Computed values

MgZn5S2Se2Te2 in C2 | optB88-vdW | mean electron effective mass: 0.12 m_e
Cd4Zn2Se3STe2 in C2, no. 5 | r2SCAN | mean electron effective mass: 0.11 m_e
Sc4YN5 in I4/m, no. 87 | r2SCAN (remark: doubtful) | mean electron effective mass: 0.24 m_e
Cd3NCl2I in Pm, no. 6 | LDA | mean electron effective mass: 0.17 m_e
RbCa4P2As in P4/mmm, no. 123 | LDA | mean electron effective mass: 0.49 m_e
MgCd2STe2 in Cm | r2SCAN | mean electron effective mass: 0.15 m_e
In2PbBr6 in R3, no. 146 | LDA | mean electron effective mass: 0.37 m_e
YScGa2N4 in C2/m, no. 12 | r2SCAN | mean electron effective mass: 0.50 m_e
Na2YBiTeSe3 in Pm, no. 6 | r2SCAN (remark: doubtful) | mean electron effective mass: 0.25 m_e
Zn5NiO6 in C2/m, no. 12 | r2SCAN+rVV10 | mean electron effective mass: 0.24 m_e
SrLaKSSe2 in Cmcm, no. 63 | r2SCAN+D3(BJ)-ATM | mean electron effective mass: 0.76 m_e
K2SeSO5 in P1, no. 1 | PBEsol (remark: doubtful) | mean electron effective mass: 3.81 m_e
Nb4Co4Ga2BiSb in I-4 | vdW-DF2 (remark: doubtful) | mean electron effective mass: 0.31 m_e
TiSi2C3 in Pmm2 | LAK | mean electron effective mass: 0.56 m_e
LaInSeS in Pm | r2SCAN+D3(BJ) | mean electron effective mass: 0.60 m_e
Zn2InNO2 in Cmc2_1, no. 36 | r2SCAN | mean electron effective mass: 0.10 m_e
NaGaSe2 in R-3m, no. 166 | r2SCAN | mean electron effective mass: 0.34 m_e
MgLu2HfO6 in R3 | mBEEF | mean electron effective mass: 0.52 m_e
Ca2PdH4 in I4/mmm, no. 139 | r2SCAN | mean electron effective mass: 0.24 m_e
InGaGe2O7 in Imma, no. 74 | LDA | mean electron effective mass: 0.20 m_e
InAl2As2Sb in P3m1 | MS2 | mean electron effective mass: 0.08 m_e
K3H2Cl in P-3m1 | TASK (remark: doubtful) | mean electron effective mass: 0.63 m_e
In3Al2GaP5Bi in Cm, no. 8 | r2SCAN | mean electron effective mass: 0.11 m_e
K5AuBr4 in C2/m, no. 12 | PBEsol (remark: doubtful) | mean electron effective mass: 0.54 m_e
MgSnPAs in I2_12_12_1, no. 24 | rMS-RPBEl | mean electron effective mass: 0.12 m_e
KTaN2 in I-42d, no. 122 | PBEsol | mean electron effective mass: 0.58 m_e
Al3GaS6 in P1 | r2SCAN+D3(BJ)-ATM (remark: doubtful) | mean electron effective mass: 0.46 m_e
Ca2ZnTe3 in P-3m1, no. 164 | HSE06 | mean electron effective mass: 0.34 m_e
Na2Tl3Br5 in C2/m, no. 12 | rev-vdW-DF2 (remark: doubtful) | mean electron effective mass: 0.46 m_e
Ga5P4Sb in Cm | PBEsol | mean electron effective mass: 0.25 m_e
HfZrTiS6 in P3m1 | HSE06+D3(BJ) | mean electron effective mass: 0.73 m_e
SrZrO2Te in P4mm | PBEsol | mean electron effective mass: 0.39 m_e